DFT results

formula; space group; system; functional; remark; result
TiAl3-type VPt3(100) slab; -; 7.7 Å thick; DFT (LDA); -; "DOS within ~0.2 eV of EF 1.228 states/eV per atom; spin polarisation of the electronic states near the Fermi level 0.95 %; max. atomic spin moment ms 0.312 Bohr magnetons"
CaLaPd5As2; P4/mmm, tetragonal; -; rev-vdW-DF2; -; DOS within ~0.4 eV of EF 0.335 states/eV per atom
TlFeBr3; Pnma, orthorhombic; -; r2SCAN+rVV10; doubtful: it includes the strain energy of another functional's geometry; E_f -1.00 eV per atom
FeZrBr6; C2/m; In substituting for Fe, 1 in 4; rVV10; -; substitutional energy -0.48 eV
tantalum pentoxide; Pmmn, orthorhombic; substitutional Sb impurity at the Ta site (SbTa), Sb doping level: 25%; DFT-HSE06; -; "lattice parameter a 3.840 Å; length of lattice vector b 12.99 Å; unit-cell edge length c 3.834 Å; average bond length at the dopant site (6 nearest neighbors) 1.973 Å; relative change in volume per atom -0.740 %"
CaCu4P2; R-3m, rhombohedral; substitutional Pb impurity at the Cu site (PbCu) (6-fold site), substitution level 1/16; DFT-HSE06; -; DOS within ~0.4 eV of EF 0.120 states/eV per atom
alpha-tungsten diphosphide; -; neutral interstitial Cu (Cu_i), cell size N_atoms = 36; DFT-HSE06; doubtful: the average over energy may be far from the value at the Fermi level itself, and can even change the other way; DOS within ~0.4 eV of EF 0.189 states/eV per atom
CuSn2SeS3; R-3m, rhombohedral; neutral S vacancy (VS), 28 atoms per supercell, pure elements as reference; r2SCAN+D3(BJ)-ATM; -; defect formation enthalpy ΔHf 1.55 eV